crystal & space group & case & method & remark & harmonic wavenumber [cm-1] \\
\hline
4H-SiC & P63mc & P on C's site next to interstitial N, 4H polytype, charge 0, C1 symmetry, local vibrational mode: the 2nd highest of 2 found about its light atoms & PBEsol at r2SCAN's lattice & may lie within the host's longitudinal optical band & 967 \\